Compound & Symmetry & System & Functional & Remark & Result \\
\hline
Cd2Zn2SSe3 & P3m1 & - & DFT (PBEsol) & - & formation energy -0.6 eV/atom \\
NbPd6V & P-6m2 & - & DFT (PBEsol) & - & formation energy -0.4 eV/atom \\
CsNa2PO4 & I-42m & on the lattice of CsNa2VO4 & hybrid DFT (HSE06) & doubtful & hole mass (harmonic mean over directions) 2.571 m_e \\
ordered Mg0.5Zn0.5Se & R3m & - & DFT (PBEsol) & - & elastic constant C13 35.42 GPa; elastic constant C33 97.49 GPa; elastic constant C44 15.40 GPa; Poisson's ratio (Hill average) 0.340; longitudinal speed of sound in a polycrystal 4.373 km/s; transverse speed of sound in a polycrystal 2.155 km/s \\